DFT results

- Al₂SiO₅ (amorphous), reaction Si-O + H2O → Si-OH + H-O of one molecule with one Si-O bond, site selected as typical, Si–O distance 1.6 Å, first shell of 4 O for the attacked Si and 2 Si for the leaving O, Si–O–Si = 137°: transition-state theory on r2SCAN+rVV10 (remark: not checked against measurements; a learned potential made the glass; other bonds change too; the search is unsure in glasses with a metal; rough, as the saddle's unstable mode wasn't resolved; the attacked bond doesn't fully break; a higher saddle may lie on the way; no tunnelling or back reaction) log10 of the reaction rate per bond in s⁻¹ at 400 °C, in equilibrium with the gas at 1 bar -8.1, log10 of the reaction rate per bond in s⁻¹ at 900 °C, in equilibrium with the gas at 1 bar -2.8
- 4H-SiC in P63mc, interstitial H, 4H polytype, charge 0, spin 1/2, about C3v symmetry: r2SCAN on HSE06 geometries (remark: this charge is never the stable one) net spin magnetization summed over all C sites 0.36 electrons, net spin magnetization summed over all H sites 0.47 electrons, net spin magnetization summed over all Si sites 0.17 electrons
- a-InGaZnO₄, O atom (bonded to 2 In and 1 Ga; 3.41 Å from the defect) at an O vacancy holding one H (charge -1; as H on metal; the missing O was bonded to 1 In, 1 Ga and 1 Zn; nearest metals Ga at 1.4 Å, In at 1.7 Å, Zn at 2.2 Å, Zn at 3.3 Å and In at 3.5 Å): DFT (r2SCAN) (remark: not checked against measurements; a learned potential made the glass; metals trap two of the electrons, and in HSE06 such forms are almost never as stable as charge +1; without the cell's charged background, about 0.2 eV higher per unit of positive charge; with the core hole its sign may differ) O 1s binding energy shift without final-state effects, relative to the O average in the defect-free film -0.23 eV, initial-state contribution to the O 1s binding energy shift, referenced to the same atom with no defect present -0.10 eV
- bare Ru(0001), (diisopropylamino)silane adsorbed on a full inhibitor layer of butanethiol (bound by BuSH → C4H9S* + ½ H2; 5.7 per nm²), 1.57 nm² cell, gas at 10 Pa: transition-state theory on optB88-vdW//r2SCAN+rVV10 (remark: not checked against measurements; with estimated vibrations) log₁₀ of the equilibrium fractional surface coverage of the undissociated molecule at 250 °C, reactions excluded -9.4
- Ag in Fm-3m, inclusion of four hexagonally stacked layers on (111), both faces together: DFT (r2SCAN) (remark: not checked against measurements) planar fault energy 37.4 mJ/m², unrelaxed fault energy 38.4 mJ/m²
- gaseous GeF3I, name: trifluoroiodogermane: ωB97M-V without VV10//ωB97X-D3(BJ) (remark: not checked against measurements) isotropic static electronic polarizability 8.99 Å^3
- electron-impact ion-pair formation from gas-phase RhHCl giving RhH⁺ and Cl⁻: r2SCAN-D4//ωB97X-D3(BJ) (remark: not checked against measurements) thermochemical threshold at 0 K 8.42 eV
- a 6-atom Au cluster on α-cristobalite SiO2(101) with 4.9 F per nm², lowest form found, unreacted with the surface: HSE06+D3(BJ)//r2SCAN+rVV10 (remark: the same calculation in r2SCAN+rVV10 missed its lab check; the flat form isn't level) per-atom dissociation energy of the supported cluster into isolated adatoms 1.77 eV, Eb = (E_slab + n E_atom − E_cluster/slab)/n 2.02 eV, ΔE of fission into supported clusters of size 4 and 2 2.84 eV
- amorphous In-Ga-Zn oxide (In:Ga:Zn = 2:1:2), Zn atom (bonded to 4 O; 3.61 Å from the defect) at an O vacancy holding one H (charge -1; as H on metal; the missing O was bonded to 3 In; nearest metals In at 2.1 Å, In at 2.1 Å, In at 2.2 Å, Ga at 3.3 Å and In at 3.3 Å): DFT (r2SCAN) (remark: not checked against measurements; a learned potential made the glass; metals trap two of the electrons, and in HSE06 such forms are almost never as stable as charge +1; without the cell's charged background, about 0.2 eV higher per unit of positive charge; with the core hole its sign may differ) Zn 1s binding energy shift without final-state effects, relative to the Zn average in the defect-free film -0.13 eV, initial-state contribution to the Zn 1s binding energy shift, referenced to the same atom with no defect present 0.02 eV
- a-InGaZnO (In:Ga:Zn = 1:1:2), Zn atom (bonded to 4 O; 3.61 Å from the defect) at interstitial H (charge +1; as a hydroxyl; nearest metals Ga at 2.3 Å, Zn at 2.4 Å, Zn at 2.5 Å, Zn at 2.6 Å and In at 3.1 Å): HSE06 on r2SCAN geometries (remark: such values missed their lab check; a learned potential made the glass) ⁶⁷Zn quadrupolar coupling constant C_Q 15.9 MHz
- reaction SiH₂F₂ + H₂O → SiHF₂(OH) + H₂ in aqueous solution, undissociated solutes at 1 mol L⁻¹ in pure water, no explicit solvent molecules: r2SCAN-D4/SMD//B3LYP-D4 (remark: checked against only a few measurements) free-energy change ΔG from reactants to products at 25 °C -103.0 kJ/mol
- a-Al₂O₃ (7.2 OH/nm²), reaction [C6H5O]* + MoO2Cl2 → Cl* + [C6H5O]MoO2Cl at a full inhibitor layer of phenol (bound by phenol + OH* → C6H5O* + H2O; 3.6 per nm²), lateral cell area 1.11 nm², under 10 Pa of gas: transition-state theory on optB88-vdW//r2SCAN+rVV10 (remark: not checked against measurements; from a constrained structure, not a true saddle; one patch of a glass that a learned potential made; the products lie above the transition state; the slab has a lower form; with estimated vibrations) log10 of the net turnover frequency in s⁻¹ at 250 °C, neglecting competing reactions -2.1, log10 of the net turnover frequency in s⁻¹ at 400 °C, neglecting competing reactions -1.8, log10 of the net turnover frequency in s⁻¹ at 550 °C, neglecting competing reactions -1.7
- reaction Ir(CH2CHCHCH2)(Cp)* → Ir(Cp)* + CH2CHCHCH2* on Ir(211): r2SCAN+rVV10//rev-vdW-DF2 (remark: the same calculation in rev-vdW-DF2 missed its lab check) barrier height from the adsorbed reactant to the transition state 0.16 eV, transition-state level on the energy profile, with the gas-phase reactant as zero -4.94 eV
- wurtzite AlN in P63mc, Au on Al's site, charge -2, no free-carrier scattering, 1e20 defects/cm³: r2SCAN + T-matrix and Boltzmann transport (remark: this method missed its lab check on dopants that give free carriers; the defect's scattering is probably a little low; may not be converged in the phonon mesh; rough, as an atom is too loosely held to be harmonic) κL (⊥ c, 300 K) 123 W m-1 K-1, lattice contribution to the thermal conductivity in the c direction at 300 K 123 W m-1 K-1
- wurtzite AlN with Mg on 25% of the cation sites and Sn on 25% of the cation sites, stress-free, one quasi-random Al24Mg12Sn12N48 cell: hybrid DFT (HSE06) static dielectric tensor component ε11 = ε22 at constant strain (3 ∥ c) 8.94, static relative permittivity εr along c at constant strain 10.51
- ordered Ga₀.₁₂₅Al₀.₈₇₅N in Cm, H_N, chemically ordered alloy, 4b position with a first shell of 3 Al and 1 Ga at a mean radius of 1.90 Å: r2SCAN with HSE06 band edges (remark: such peaks were too low in GaN) peak emission energy Eem for hole capture at charge 0 (if radiative) 1.82 eV
- clean (110) surface of tungsten, Br atom (bonded to Hf, and to W of the surface; one of 2 alike) of intact adsorbed HfBr4, surface concentration Γ = 0.88 nm⁻²: PBEsol ΔSCF on r2SCAN+rVV10 geometries (remark: its lab check passed, but had no case like this; at best metastable, as a reacted form is lower) Br 3d5/2 binding energy (referenced to the Fermi level, calibrated to one measured line) 69.28 eV
- β-Si3N4(0001) with 6.0 NH2 and 6.0 NH per nm², Si atom (in Cl2HSi; bonded to H and 2 Cl, and to N of the surface) of the adsorbed product of the step N-H* + SiHCl3 → N-SiHCl2* + HCl, coverage 0.67 per nm²: r2SCAN on r2SCAN+rVV10 geometries (remark: the product may have lower forms) Bader atomic charge q(Si) in the electronic ground state 2.89 e, net Bader charge of the core-ionized silicon atom, core-hole charge included 2.41 e, core-hole-induced increase in the adsorbate's Bader electron count (overestimates CT) 0.37
- cyclic surface species cyclo[CH(SiI₃)CHCHCHCH] on the mixed nickel/silicon-terminated NiSi(111) face: optB88-vdW//rev-vdW-DF2 (remark: the same calculation in rev-vdW-DF2 missed its lab check on binding energies) harmonic Gibbs free energy of adsorption at 10 Pa and 200 °C -0.51 eV, harmonic Gibbs free energy of adsorption at 10 Pa and 300 °C -0.17 eV, harmonic Gibbs free energy of adsorption at 10 Pa and 400 °C 0.16 eV
- protolytic elimination of HCl from ZrCl₄ + HCOOH to form Zr(HCOO)Cl₃ in the gas phase: collision-limit rate theory on PW6B95-D3(BJ)//ωB97X-D3(BJ) (remark: the same calculation in ωB97M-V missed its lab check on rates; no saddle was found, and the real rate may be far lower) upper limit to log₁₀ k at 100 °C (high-pressure limit, k in cm³ molecule⁻¹ s⁻¹) -10.4, upper limit to log₁₀ k at 200 °C (high-pressure limit, k in cm³ molecule⁻¹ s⁻¹) -10.3, upper limit to log₁₀ k at 300 °C (high-pressure limit, k in cm³ molecule⁻¹ s⁻¹) -10.2, upper limit to log₁₀ k at 400 °C (high-pressure limit, k in cm³ molecule⁻¹ s⁻¹) -10.1
- gaseous SnMe(CF3), name: methyl(trifluoromethyl)tin: ωB97M-V//ωB97X-D3(BJ) E(cation//cation) − E(cation//neutral) -0.42 eV, negative-ion energy change on relaxing from the neutral's geometry -0.11 eV
- titanium atom replacing molybdenum next to a missing tellurium atom in a free-standing 2H-MoTe₂ monolayer: r2SCAN+rVV10+SOC (remark: such values missed their lab check) (+/0) charge transition level above the VBM -0.21 eV, (+/0) charge transition level below the CBM 1.25 eV, vacuum-aligned ε(+1/0) -5.16 eV, (0/-) charge transition level above the VBM 0.44 eV, (0/-) charge transition level below the CBM 0.60 eV, vacuum-aligned ε(0/-1) -4.51 eV
- rock-salt-structured MgO with Mg-site Be substitution (1 in 16 f.u.), (111) thin film, +2% in-plane biaxial strain, Cm symmetry: r2SCAN+rVV10 (remark: not checked against measurements) O contribution to the valence band maximum 0.98, oxygen character of the conduction-band-edge states 0.50, magnesium character of the conduction-band-edge states 0.44, beryllium character of the conduction-band-edge states 0.06
- clean (0001) surface of cobalt, surface Co atom (bonded to H and 9 Co; level with the adsorbate-free surface's top heavy atom; one of 2 alike) beside reacted H2 (split into 2 × H (on Co)), surface concentration Γ = 1.19 nm⁻²: r2SCAN ΔSCF on r2SCAN+rVV10 geometries (remark: other products may be lower; about the mean of a spin-split line) Co 2p3/2 chemical shift referenced to the substrate's own Co 2p3/2 line -0.06 eV, initial-state contribution to the substrate-referenced cobalt 2p3/2 binding-energy shift -0.10 eV, relaxation contribution to the Co 2p3/2 chemical shift with respect to the substrate peak 0.04 eV
- Mo₂N (dimolybdenum nitride) in I4₁/amd, free-standing 0.64 nm thick (100) film, 3 monolayers: RPBE on rescaled r2SCAN geometries (remark: not checked against measurements) excess energy with respect to bulk at 0 K 0.402 eV atom⁻¹, (E − E_bulk)/A at 0 K (A the nominal surface area) 1.69 J/m2
- WSe₂ (3 layers, stacking AbA/CaC/AbA), sites labeled bottom to top, uppercase for anions and lowercase for cations: r2SCAN+rVV10 (remark: not checked against measurements) interlayer binding energy per interface 21.63 meV/Å²
- the reaction Mo(PF3)6(g) + 12 NH3(g) → Mo(s) + 6 N2(g) + 6 PH3(g) + 18 HF(g): RPBE//rev-vdW-DF2 (remark: this method missed its lab check, putting depositions too far uphill) electronic energy change of the reaction, ΔE 17.59 eV, ΔrG at 200 °C, pi = 1 bar for every gas 3.01 eV, ΔrG at 300 °C, pi = 1 bar for every gas 0.50 eV, ΔrG at 400 °C, pi = 1 bar for every gas -2.02 eV
- layered hexagonal (held flat) AlN with Sc on 25% of the cation sites, with the dopants filling adjacent basal planes in turn, stress-free, Al36Sc12N48 cell: r2SCAN+rVV10 ECN(Sc) 4.5, average bond length of Sc 2.034 Å, ECN(Al) 4.8, average bond length of Al 1.999 Å, ECN(N) 4.8, average bond length of N 2.007 Å
- Hf + Pt system (two neutral atoms in free space), lowest electronic state found, relative to the separated-atom limit: scalar-relativistic PBE0 (remark: not checked against measurements; lacks spin-orbit coupling, which matters here) interatomic potential energy U(r) at r = 1.8 Å -0.216 eV, interatomic potential energy U(r) at r = 2 Å -4.093 eV
- initial complex formed between MoOCl₃ and CH₃OH in the gas phase before protolytic cleavage to MoO(CH₃O)Cl₂ and HCl, S = 1/2: PBE0-D3(BJ)//ωB97X-D3(BJ) (remark: not checked against measurements) enthalpy relative to the separated reactants at 298 K -94.8 kJ/mol
- a-InGaZnO (In:Ga:Zn = 2:1:1), H atom (neighbours In at 1.84 Å (which has 4 O), In at 2.05 Å (5 O); nearest O at 2.96 and 2.96 Å) at an O vacancy holding one H (charge -1; as H on metal; the missing O was bonded to 4 In; nearest metals In at 1.9 Å, In at 2.4 Å, In at 2.7 Å, In at 2.9 Å and In at 3.5 Å): DFT (r2SCAN) (remark: such values missed their lab check, which had only other elements; a learned potential made the glass; it may ionize in a larger cell; metals trap two of the electrons, and in HSE06 such forms are almost never as stable as charge +1) quadrupolar coupling C_Q(²H) 0.057 MHz, ηQ 0.14
- gas-phase reaction BEt3 → BHEt2 + C2H4: CCSD(T)//PBE0-D3(BJ) (remark: not checked against measurements) reaction enthalpy at 298 K 133.3 kJ/mol